Calculations on AuRhSnS3 [Cmcm, #63] (at 300 kelvin) with DFT-r2SCAN yield a median speed of the phonons responsible for heat conduction along the easiest heat-flow direction of 2.0 km/s and a median relaxation time of heat-carrying phonons along the highest-κ direction of 2.4 ps.
With r²SCAN+rVV10, we obtain for Ba2CrS3 [Pnma, #62] (at 300 kelvin) a median speed of the phonons responsible for heat conduction along the easiest heat-flow direction of 1.3 km/s and a median relaxation time of heat-carrying phonons along the highest-κ direction of 7.5 ps.
Calculations on benitoite-type BaSi4O9 (at 300 kelvin) with DFT-r2SCAN yield a median speed of heat-carrying phonons along the lowest-κ direction of 2.1 km/s and a median lifetime of heat-carrying phonons along the direction of lowest thermal conductivity of 4.2 ps.
With r²SCAN+rVV10, we obtain for MnTeSe4 [C2/m, #12] (at 600 kelvin) a median speed of the phonons responsible for heat conduction along the easiest heat-flow direction of 1.6 km/s and a median relaxation time of heat-carrying phonons along the highest-κ direction of 5.0 ps.